First-principles data

When Tl3In(PO4)4 (No. 10) is calculated with r²SCAN+rVV10, the mass density is 6.04 g/cc, the energy relative to competing phases is 0 meV per atom and the energy of cohesion is 4.80 eV atom⁻¹. We ran DFT (r2SCAN) on FeCoAl2 (No. 139) and found that its mass density is 5.88 g/cc, its energy relative to competing phases is 25 meV per atom, its energy of cohesion is 4.51 eV atom⁻¹ and its DOS(E_F) is 0.22 per eV per atom. We ran hybrid DFT (HSE06) on Pb15NiS32 (No. 1) (non-spin-polarized) and found that its mass density is 6.09 g/cc. When sulvanite-type copper tantalum telluride is calculated with r²SCAN+rVV10, the mass density is 7.12 g/cc and the energy of cohesion is 4.14 eV atom⁻¹. We ran DFT (r2SCAN) on TiSi2O6 (No. 96) and found that its mass density is 2.18 g/cc, its energy relative to competing phases is 70 meV per atom and its energy of cohesion is 6.50 eV atom⁻¹. We ran revTPSS on Ni2GaSi3 (No. 224) and found that its mass density is 5.68 g/cc and its DOS(E_F) is 0.19 per eV per atom. When RhZnAl2 (P63mc) is calculated with DFT (r2SCAN), the mass density is 6.16 g/cc, the energy of cohesion is 4.15 eV atom⁻¹ and the DOS(E_F) is 0.219 per eV per atom. We ran DFT (r2SCAN) on Pt5Al6O12 (No. 189) and found that its mass density is 9.00 g/cc, its energy relative to competing phases is 78 meV per atom, its energy of cohesion is 5.87 eV atom⁻¹ and its DOS(E_F) is 0.14 per eV per atom. When TaMo7N12 (No. 8) is calculated with DFT (r2SCAN), the mass density is 7.70 g/cc, the energy relative to competing phases is 9 meV per atom, the energy of cohesion is 5.85 eV atom⁻¹ and the DOS(E_F) is 0.13 per eV per atom. When CaYAlO4 (calcium yttrium aluminate) (No. 107) is calculated with DFT (r2SCAN), the mass density is 4.67 g/cc and the energy of cohesion is 6.52 eV atom⁻¹. We ran r²SCAN+rVV10 on Hg(OH)F (mercury hydroxyfluoride) (No. 19) and found that its mass density is 7.93 g/cc, its energy relative to competing phases is -13 meV per atom and its energy of cohesion is 2.87 eV atom⁻¹. When YAlGeTe (No. 164) is calculated with DFT (r2SCAN), the mass density is 4.83 g/cc, the energy relative to competing phases is 72 meV per atom, the energy of cohesion is 4.31 eV atom⁻¹ and the DOS(E_F) is 0.18 per eV per atom. We ran DFT (r2SCAN) on Co4IrPt4 (No. 139) and found that its mass density is 16.46 g/cc, its energy relative to competing phases is 31 meV per atom, its energy of cohesion is 5.51 eV atom⁻¹ and its DOS(E_F) is 0.67 per eV per atom. When double perovskite La2MgGeO6 is calculated with DFT (r2SCAN), the mass density is 6.66 g/cc, the energy relative to competing phases is -22 meV per atom and the energy of cohesion is 6.17 eV atom⁻¹. When Rh2Cu2Zn2Ge (No. 139) is calculated with r²SCAN+rVV10, the mass density is 9.94 g/cc, the energy relative to competing phases is 49 meV per atom, the energy of cohesion is 4.23 eV atom⁻¹ and the DOS(E_F) is 0.23 per eV per atom. We ran DFT (r2SCAN) on Ti6RhGa (No. 210) and found that its mass density is 6.01 g/cc, its energy relative to competing phases is 5 meV per atom, its energy of cohesion is 4.97 eV atom⁻¹ and its DOS(E_F) is 0.93 per eV per atom. When Ni2Pt7 (No. 162) is calculated with DFT (r2SCAN), the mass density is 18.79 g/cc, the energy relative to competing phases is -4 meV per atom, the energy of cohesion is 5.55 eV atom⁻¹ and the DOS(E_F) is 0.65 per eV per atom. When RbHfZr4O2N4 (P-6m2) is calculated with DFT (r2SCAN), the mass density is 7.66 g/cc, the energy relative to competing phases is 109 meV per atom, the energy of cohesion is 6.70 eV atom⁻¹ and the DOS(E_F) is 0.34 per eV per atom. When W3TeS5 (No. 36) is calculated with r²SCAN+rVV10, the mass density is 7.91 g/cc, the energy relative to competing phases is 22 meV per atom and the energy of cohesion is 5.53 eV atom⁻¹. We ran DFT (r2SCAN) on Li8Hf7N12 (No. 12) and found that its mass density is 8.61 g/cc and its energy of cohesion is 5.80 eV atom⁻¹. We ran DFT (r2SCAN) on Ba2SrNdRu2Ta2O12 (No. 134) and found that its mass density is 8.07 g/cc and its DOS(E_F) is 0.265 per eV per atom. When Ag2ScIn2TaS8 (No. 17) is calculated with r²SCAN+rVV10, the mass density is 5.04 g/cc, the energy relative to competing phases is 15 meV per atom and the energy of cohesion is 4.44 eV atom⁻¹. We ran r²SCAN+rVV10 on Na3TaP2 (No. 72) and found that its mass density is 3.86 g/cc, its energy relative to competing phases is 155 meV per atom and its energy of cohesion is 3.64 eV atom⁻¹. When Ni6SiO8 (No. 225) is calculated with r²SCAN+U, the mass density is 5.94 g/cc. We ran DFT (r2SCAN) on Zr10Te11 (No. 160) (non-spin-polarized) and found that its mass density is 7.24 g/cc, its energy of cohesion is 4.90 eV atom⁻¹ and its DOS(E_F) is 0.494 per eV per atom. When TmAgSe2 (No. 113) is calculated with DFT (r2SCAN), the mass density is 7.62 g/cc and the energy relative to competing phases is -3 meV per atom. As measured, TmAgSe2 (orthorhombic, AgErSe2 type, P212121) has a density of 7.35 g/cm³ (X-ray density). When MgSc5Nb6O24 (No. 2) is calculated with DFT (r2SCAN), the mass density is 4.71 g/cc, the energy relative to competing phases is 34 meV per atom and the energy of cohesion is 6.80 eV atom⁻¹. We ran DFT (r2SCAN) on Ti2Ga5Ge (No. 65) and found that its mass density is 6.95 g/cc, its energy relative to competing phases is 25 meV per atom, its energy of cohesion is 3.79 eV atom⁻¹ and its DOS(E_F) is 0.23 per eV per atom. When Ti6Re2Os3Hg5 (No. 115) is calculated with r²SCAN+rVV10, the mass density is 13.10 g/cc, the energy relative to competing phases is 26 meV per atom, the energy of cohesion is 5.11 eV atom⁻¹ and the DOS(E_F) is 0.39 per eV per atom. We ran r²SCAN+rVV10 on Li4GeSe4 (Pnma) and found that its mass density is 3.59 g/cc, its energy relative to competing phases is -13 meV per atom and its energy of cohesion is 3.45 eV atom⁻¹. When Er3RhB4 (Pmmm) is calculated with DFT (PBEsol), the mass density is 10.13 g/cc, the energy relative to competing phases is 75 meV per atom and the DOS(E_F) is 0.28 per eV per atom. We ran DFT (r2SCAN) on Rb2CdSnS4 (No. 15) and found that its mass density is 3.63 g/cc, its energy relative to competing phases is -8 meV per atom and its energy of cohesion is 3.25 eV atom⁻¹.